Simulation summary

Q: What does r2SCAN+U give for huntite-type erbium ferroborate [R32, No. 155]?
A: The G-modulus is 62.7 GPa, the elastic modulus is 169 GPa, the negative ratio of transverse to axial strain is 0.35, the mass density is 4.77 g/cm^3, the B is 176 GPa and the Ranganathan–Ostoja-Starzewski anisotropy index is 1.7.

Task: estimate the r²SCAN result for Hf₂Co₃Ni [R3̄m, No. 166].
Answer: optical reflectivity R at 450 nm 57 %, optical reflectivity R at 550 nm 61 %, optical reflectivity R at 633 nm 62 % and optical reflectivity R at 650 nm 62 %

Task: estimate the r²SCAN result for Re2P [Pnma].
Answer: interband part of Im ε(ω) at a photon energy of 3 eV 23 and interband part of Im ε(ω) at a photon energy of 5 eV 18

Q: What does r2SCAN+rVV10 give for Fr₆H₅I [C2/m, No. 12]?
A: The mean Bader effective charge Q_B of Fr is 0.77 e, the mean Bader effective charge Q_B of H is -0.76 e and the mean Bader effective charge Q_B of I is -0.80 e.

Q: What does r²SCAN give for Bi₆ZnO₇(PO₄)₂ [C2, No. 5]?
A: The average QTAIM atomic volume of Bi is 18.8 Å³, the average QTAIM atomic volume of Zn is 10.7 Å³, the average QTAIM atomic volume of P is 2.9 Å³ and the average QTAIM atomic volume of O is 14.3 Å³.

Q: What does HSE give for CaGe(BO₃)₂ [C2/c, No. 15]?
A: The calculated minimum direct energy gap is 6.66 eV and the calculated band gap with SOC is 6.49 eV.

Task: estimate the r²SCAN result for ScRh₂Zn [P4/mmm, No. 123].
Answer: average QTAIM atomic volume of Sc 9.4 Å³, average QTAIM atomic volume of Rh 18.7 Å³ and average QTAIM atomic volume of Zn 12.0 Å³

Q: What does r2SCAN+rVV10 give for Cs₂SnBr₅Cl [I4mm, No. 107]?
A: The cell volume per atom is 34.1 A^3/atom.

Task: estimate the r2SCAN + spin-orbit coupling result for CsRb2At3 [P-3m1].
Answer: hole-band spin splitting 0.00 meV, valence-band linear Rashba/Dresselhaus spin-splitting coefficient 0.00 eV Å, spin-splitting energy ΔE (CB) 0.00 meV and conduction-band spin-splitting constant α 0.00 eV Å

Q: What does r²SCAN give for PdGeRuO6 [P42nm]?
A: The magnitude of e²qQ/h at the Ru site is 168 MHz and the highest NQR transition frequency for Ru is 50.2 MHz.

Task: estimate the r2SCAN+rVV10 shifted to the HSE06 gap result for Na2Ga2Te3 [C2/m].
Answer: long-wavelength refractive index 2.71, optical permittivity ε_opt 7.36, real refractive index (589 nm) 3.14, optical anisotropy Δn in the long-wavelength limit 0.165, refractive-index anisotropy at 589 nm 0.031 and direct optical absorption onset E_onset at 1 μm⁻¹ 2.11 eV

Task: estimate the r2SCAN+rVV10 result for LaSbS3 [P21/c].
Answer: G-modulus 17.2 GPa, elastic modulus 43.3 GPa, negative ratio of transverse to axial strain 0.26, mass density 4.61 g/cm^3, B 27.0 GPa and Ranganathan–Ostoja-Starzewski anisotropy index 1.0